Computed values

compound  symmetry  system  theory  substitution energy [eV]
KSrNb2O6  Cmmm, no. 65  substitutional C on the O site (C_{O}) (site 1 of 2), 1 of 18 replaced  SevenNet-0 (machine-learned potential)  5.27